When a fct CoPt(110) slab (5.6 Å slab) is calculated with GGA-PBEsol, the density of states within about 0.2 eV of the Fermi energy is 1.624 states/eV per atom, the spin polarisation of the electronic states near the Fermi level is -71.01 % and the largest on-site spin moment is 2.121 μB.
We ran PET-OMAD-S (machine-learned potential) on monoclinic GePb3C3Sn (Cm) and found that its cell volume per atom is 20.5 Å³/atom.
When monoclinic Co2Au2In3Al3 (Pm) is calculated with revPBE, the density of states within about 0.4 eV of the Fermi energy is 0.388 states/eV per atom.
When trigonal In2GaAl3P6 (P31m) is calculated with HSE03 (remark: doubtful: it includes the strain energy of another functional's geometry), the ΔH_mix relative to InAlP2 (P3m1) and GaAlP2 (P3m1) is -3.543 meV per atom.